SiH2Cl adsorbed on the Ni/Si-terminated (111) surface of NiSi precovered with 1.3 iPr-amd per nm², 1.54 nm² cell, iPr-amd: N,N'-diisopropylacetamidinate by r2SCAN+rVV10//rev-vdW-DF2 (remark: the same calculation in rev-vdW-DF2 missed its lab check on clean surfaces; the clean surface's cell may differ in width) => change in adsorption energy from the clean surface (positive if weaker) 0.05 eV
Ir(hfac)(CO)2 adsorbed on Ir(111) precovered with 11.2 Al per nm², 1.61 nm² cell, hfac: hexafluoroacetylacetonate by r2SCAN+rVV10//rev-vdW-DF2 (remark: the same calculation in rev-vdW-DF2 missed its lab check on clean surfaces; the surface itself rearranges; it may split as it lands; the search may have missed a lower arrangement of the layer; it binds differently on the clean surface) => change in adsorption energy from the clean surface (positive if weaker) -2.88 eV
Co(CO)3(NO) adsorbed on Si-terminated CoSi2(111) precovered with 5.4 N per nm², 1.12 nm² cell by r2SCAN+rVV10//rev-vdW-DF2 (remark: the same calculation in rev-vdW-DF2 missed its lab check on clean surfaces; the surface itself rearranges; the layer rearranges into a higher form than its reference, and a lower one may exist; the layer has a lower arrangement that the search missed; may include a further rebuilding of the surface; the layer is metastable; it binds differently on the clean surface) => change in adsorption energy from the clean surface (positive if weaker) -1.57 eV
RuH2(PF3)4 adsorbed on Al-terminated RuAl(100) with 14.9 × 10¹⁴ atoms/cm² of predeposited Al, surface cell area 1.61 nm² by rev-vdW-DF2 (remark: this method missed its lab check on clean surfaces; an adsorbed state may be short-lived; the layer is metastable) => change in adsorption energy from the clean surface (positive if weaker) 0.01 eV
SiHI2 adsorbed on Si-terminated TaSi2(10-12) with 11.8 × 10¹⁴ atoms/cm² of predeposited Si, surface cell area 1.53 nm² by rev-vdW-DF2 (remark: this method missed its lab check on clean surfaces; an adsorbed state may be short-lived) => change in adsorption energy from the clean surface (positive if weaker) 0.01 eV
Rh(hfac)(CO)2 adsorbed on Rh(211) precovered with 1.1 hfac per nm², 1.78 nm² cell, hfac: hexafluoroacetylacetonate by RPBE//rev-vdW-DF2 (remark: the same calculation in rev-vdW-DF2 missed its lab check on clean surfaces; it binds differently on the clean surface) => change in adsorption energy from the clean surface (positive if weaker) 2.02 eV
Al(N(CH3)2)3 adsorbed on Al/Sc-terminated Al3Sc(111) precovered with 5.4 I per nm², surface cell area 2.03 nm² by r2SCAN+rVV10//rev-vdW-DF2 (remark: the same calculation in rev-vdW-DF2 missed its lab check on clean surfaces; the surface itself rearranges; it binds differently on the clean surface) => change in adsorption energy from the clean surface (positive if weaker) 1.25 eV
NbH3Cp2 adsorbed on Si-terminated NbSi2(10-12) precovered with 4.9 I per nm², surface cell area 2.05 nm² by r2SCAN+rVV10//rev-vdW-DF2 (remark: the same calculation in rev-vdW-DF2 missed its lab check on clean surfaces; the surface itself rearranges; the clean surface was searched harder than the layer) => change in adsorption energy from the clean surface (positive if weaker) 0.45 eV
SiHCl3 adsorbate on Si-terminated Mo3Si(110) bearing 5.9 I atoms nm⁻², surface cell area 1.35 nm² by rev-vdW-DF2 (remark: this method missed its lab check on clean surfaces; it binds differently on the clean surface) => change in adsorption energy from the clean surface (positive if weaker) 0.19 eV
Mo(CO)6 on O-precovered Mo(321) (10.8 O/nm²), surface cell area 1.67 nm² by r2SCAN+rVV10//rev-vdW-DF2 (remark: the same calculation in rev-vdW-DF2 missed its lab check on clean surfaces; an adsorbed state may be short-lived; it binds differently on the clean surface) => change in adsorption energy from the clean surface (positive if weaker) 5.31 eV
Rh(CH2CHCH2)(CO)2 on the Si-terminated RhSi(011) surface (MnP type, axes b < a < c) with a precoverage of 7.6 I per nm², surface cell area 1.58 nm² by r2SCAN+rVV10//rev-vdW-DF2 (remark: the same calculation in rev-vdW-DF2 missed its lab check on clean surfaces; an adsorbed state may be short-lived; it binds differently on the clean surface) => change in adsorption energy from the clean surface (positive if weaker) 2.44 eV
SiH2I2* on Si-terminated C54-TiSi2(111) with 4.4 preadsorbed CH3CH(CH3)O* per nm², surface cell area 1.36 nm² by RPBE//rev-vdW-DF2 (remark: the same calculation in rev-vdW-DF2 missed its lab check on clean surfaces; the surface itself rearranges; the layer rearranges into a lower form than its reference; an adsorbed state may be short-lived; a pose with a barely broken bond is lower; it may split as it lands; the search may have missed a lower arrangement of the layer; it binds differently on the clean surface) => change in adsorption energy from the clean surface (positive if weaker) -0.15 eV
SiH3SiHSiH3 adsorbed on Ni-terminated δ-Ni2Si(100) (axes b < a < c) precovered with 13.4 Si per nm², surface cell area 1.05 nm² by optB88-vdW//rev-vdW-DF2 (remark: the same calculation in rev-vdW-DF2 missed its lab check on clean surfaces; the surface itself rearranges; a bond is so stretched that an adsorbate may be little more than its pieces; an adsorbed state may be short-lived; the clean surface was searched harder than the layer) => change in adsorption energy from the clean surface (positive if weaker) 2.07 eV
SiH2I adsorbed on Si-terminated IrSi(011) (axes b < a < c) precovered with 8.9 Cl per nm², 1.57 nm² cell by optB88-vdW//rev-vdW-DF2 (remark: the same calculation in rev-vdW-DF2 missed its lab check on clean surfaces; an adsorbed state may be short-lived) => change in adsorption energy from the clean surface (positive if weaker) 0.45 eV
CH2CH2OH on Ru(0001) with 1.3 cod nm⁻² preadsorbed, 1.59 nm² cell, cod: 1,5-cyclooctadiene by optB88-vdW//rev-vdW-DF2 (remark: the same calculation in rev-vdW-DF2 missed its lab check on clean surfaces; the clean surface's cell may differ in width) => change in adsorption energy from the clean surface (positive if weaker) 0.21 eV